DFT results

We ran HSE06 on a substitutional zirconium impurity at the aluminum site in α-alumina (charge -1, spin 1, about C3 symmetry, nucleus: Al with 6 O at 1.81 to 1.99 Å, 3.63 Å from the atom with the most spin, mean of 3 alike) (remark: the isotropic part lacks core polarization) and found that its isotropic component of the aluminum-27 hyperfine interaction is 11.3 MHz and its ²⁷Al dipolar hyperfine coupling b (A_∥ = a_iso + 2b) is 0.61 MHz.